DFT results

r²SCAN+rVV10 predicts that tetragonal Sn₂Al intermetallic (#139) (-4.5% uniaxial strain along [110], other dimensions held) has a density of states N(E) averaged over approximately E_F ± 0.2 eV of 0.493 states/eV per atom.
WC gives tetragonal FeNi₃CuAl₃ intermetallic (#99) a density of states N(E) averaged over approximately E_F ± 0.2 eV of 0.513 states/eV per atom.
WC predicts that bcc Cr has a density of states N(E) averaged over approximately E_F ± 0.2 eV of 0.684 states/eV per atom and a Fermi-surface average of v_F of 5.410 10⁵ m/s.
DFT (r2SCAN) gives orthorhombic tantalum niobium carbide (TaNb₂C₃) (#71) (-2.25% uniaxial strain along [001]) a density of states N(E) averaged over approximately E_F ± 0.2 eV of 0.323 states/eV per atom, a strain energy of 9.389 meV per atom and a stress along the uniaxial loading direction (positive for tension) of -12.13 GPa.
DFT-PBE predicts that tetragonal IrCu₃ intermetallic (#139) (on the lattice of NiCu3) has a density of states N(E) averaged over approximately E_F ± 0.2 eV of 0.708 states/eV per atom and a Fermi-surface average of v_F of 2.551 10⁵ m/s.
optB86b-vdW predicts that PdPb2 (I4/mcm) has a density of states N(E) averaged over approximately E_F ± 0.2 eV of 0.504 states/eV per atom.
r²SCAN+rVV10 gives trigonal TiPbS₂Se₂ (#156) a density of states N(E) averaged over approximately E_F ± 0.2 eV of 0.205 states/eV per atom.
revTPSS predicts that trigonal Ti₂NbCP₂ (#156) has a density of states N(E) averaged over approximately E_F ± 0.2 eV of 0.585 states/eV per atom.
DFT-PBE gives trigonal MoSiC₂ (#156) a density of states N(E) averaged over approximately E_F ± 0.2 eV of 0.449 states/eV per atom.
PW91 predicts that orthorhombic WMo₂ intermetallic (#69) (+0.75% biaxial strain in the (001) plane) has a density of states N(E) averaged over approximately E_F ± 0.2 eV of 0.561 states/eV per atom and a Fermi-surface average of v_F of 7.443 10⁵ m/s.
r²SCAN+rVV10 gives hexagonal molybdenum tantalum selenide (MoTaSe₄) (#187) a density of states N(E) averaged over approximately E_F ± 0.2 eV of 0.408 states/eV per atom.